DFT results

r2SCAN run on lautarite Ca(IO₃)₂ [P2₁/c] finished: m*_h (5° off [101]) = 2.1 mₑ, hole effective mass along the b axis = 3.7 mₑ, m*_h (8° off [101̄]) = 5.5 mₑ